First-principles data

Crystal & Space group & System & Functional & Remark & Formation energy E$_{f}$ [eV] \\
\hline
SnGeO$_{4}$ & Pnc2 & V$_{\mathrm{Ge}}$ (q = 0), 24-atom supercell, elemental reference states & MACE-MPA-0 (machine-learned potential) & - & 10.6 \\
HfZrC$_{2}$ & R$\bar{3}$m & V$_{\mathrm{C}}$ (q = 0), 28-atom supercell, elemental reference states & PBEsol & - & 1.3 \\
In$_{2}$PAs & R3m & In$_{\mathrm{P}}$ (q = 0), in-plane biaxial strain of +3%, (0001) orientation (pseudocubic {111}), 28-atom simulation cell, elemental phases as reference & PBEsol & doubtful: it includes the strain energy of another functional's geometry & 1.6 \\
GaAlAs$_{2}$ & Cm & V$_{\mathrm{As}}$ (q = 0) (site 6 of 6), 36-atom supercell, elemental reference states & PBEsol+D3(BJ) & doubtful: it includes the strain energy of another functional's geometry & 3.5 \\